First-principles data

At the PBEsol (partly with r2SCAN force constants) + T-matrix and Boltzmann transport level, an As_Al center in wurtzite AlN (P63mc, hexagonal) (q = -2, As relaxed off-site, no electron–phonon scattering, defect density 1e20 cm⁻³, isotropic average) (remark: the same calculation in r2SCAN missed its lab check on dopants that give free carriers; the defect's scattering is probably a little low; from a small supercell, whose images affect the defect strongly) shows a phonon thermal conductivity kph at room temperature for a Casimir length of 20 nm of 23.1 W/(m K), a phonon thermal conductivity kph at room temperature for a Casimir length of 100 nm of 39.8 W/(m K) and a phonon thermal conductivity kph at room temperature for a Casimir length of 1000 nm of 54.6 W/(m K). According to PBEsol (partly with r2SCAN force constants) + T-matrix and Boltzmann transport, an In_C center in 4H-SiC (P63mc, hexagonal) (4H phase, 1×10²⁰ defects/cm³ on C h sites, +1 charge state, spin moment 2 μB each, excluding scattering by free carriers, isotropic average) (remark: the same calculation in r2SCAN missed its lab check on dopants that give free carriers; leaves out scattering by the defect's spin or reorientation; from a small supercell, whose images affect the defect strongly; sensitive to a small gap between the defect's levels) has a κL (300 K, defect mass perturbation only) of 151 W/(m K). At the HSE06 (partly with r2SCAN force constants) + T-matrix and Boltzmann transport level, a vacancy on In's site in zinc blende InP (F-43m, cubic) (charge state -3, free-carrier scattering neglected) (remark: the same calculation in r2SCAN missed its lab check on dopants that give free carriers; the defect's scattering is probably a little low; the change in the bonds probably reaches beyond the atoms calculated; rough, as it's largely extrapolated to long waves; from a small supercell, whose images affect the defect strongly; a lower structure may have been missed; this charge state may not be the stable one) shows a 300 K lattice thermal conductivity at a defect density of 1E21 cm-3 of 6.00 W/(m K).